First-principles data

Mg₄IrPdIn₂ (P6̄m2) by r2SCAN => Vzz at the Ir nucleus -2.30 ×10²¹ V/m², electric field gradient asymmetry η at the iridium nucleus 0.00, magnitude of e²qQ/h at the Ir site 45.4 MHz, highest ν_NQR(Ir) 22.7 MHz